DFT results

With r²SCAN ΔSCF, we obtain for an O atom (neighbours Ga at 1.87 Å (which has 4 O), Ga at 1.92 Å (5 O), In at 2.09 Å (5 O); 2.91 Å from the defect) at an O vacancy (charge 0; the missing O was bonded to 2 In and 1 Ga; nearest metals In at 1.4 Å, Ga at 1.7 Å, In at 2.2 Å, Ga at 3.7 Å and Ga at 3.7 Å) in InGaZnO<sub>4</sub> with an amorphous structure (remark: not checked against measurements; a learned potential made the glass) an O 1s core-level shift (CLS) from the mean O binding energy in the pristine film of 0.07 eV.
Calculations on the reaction O-[C4H12NSi]* + RuCp2 → O-Ru(C5H5)* + [C4H12NSi]C5H5 (RuCp2 = bis(cyclopentadienyl)ruthenium) at a full inhibitor layer of bis(dimethylamino)dimethylsilane (bound by SiMe2(NMe2)2 + H* → SiC4H12N* + C2H7N; 2.1 per nm²) on amorphous SiO2 with 4.1 OH per nm² (1.45 nm² cell, gas at 10 Pa) with transition-state theory on r²SCAN+rVV10 (remark: not checked against measurements; a higher saddle may lie on the way; from a constrained structure, not a true saddle; one patch of a glass that a learned potential made; the slab has a lower form; with estimated vibrations) yield a log10(ν / s⁻¹) of the reaction out of the adsorbed state at 250 °C of 11.6 and a log10 of the forward rate constant from the adsorbed state (s⁻¹) at 250 °C of -28.6.
With optB88-vdW//PBE0-D3(BJ), we obtain for the gas-phase reaction AlH(CH3)F → Al(CH2)F + H2 (remark: the same calculation in ωB97M-V missed its lab check on main-group barriers) an activation enthalpy ΔH‡ at 298 K, one step of 285.5 kJ mol⁻¹.
With r²SCAN+rVV10, we obtain for a surface Ta atom (bonded to 6 N; 2.9 Å below the surface's top heavy atom; one of 12 alike) of bare θ-TaN(0001), ending in Ta a shortest Ta-N bond distance of 2.20 Å and a largest bond length d(Ta–N) of 2.23 Å.
With r²SCAN, we obtain for hcp-Ru STGB (11-22)[1-100] with Ti solute (one solute atom per 0.95 nm²) (remark: only its sign was checked against measurements; the host has moments that may be an artifact) a Rice-Wang change in work of separation per solute atom, solute at its most stable site on either fracture surface (negative if embrittling) of -0.21 eV and a work of separation with solute minus that without, per area (solute at the most stable site of either fracture surface) of -0.04 J m⁻².
Calculations on the gas-phase reaction GaMe2(NEtMe) → GaMe2(NHMe) + C2H4 with r²SCAN-D4//PBE0-D3(BJ) (remark: not checked against measurements) yield a ΔH‡_298K for a single step of 272.6 kJ mol⁻¹.
With GGA-PBEsol, we obtain for Ag at the coincidence interface of Cu(111) with Ti(0001) (one solute atom per 0.66 nm², matched at 4:3 surface cells, rotated by 30°, Ti strained by -0.6% and -0.6%) (remark: the same calculation in r2SCAN missed its lab check; an idealized interface, with no sites tried inside the Ti; the conductor would break within itself first) a Rice-Wang change in cleavage work per impurity atom (negative when embrittling), impurity left on the Ti side of the cleaved interface of -0.59 eV.
With RPBE//rev-vdW-DF2, we obtain for the reaction CHCHO* → HCO* + CH* on Mo(321) (remark: not checked against measurements) a surface reaction energy ΔE, each adsorbate in its own cell of 0.01 eV.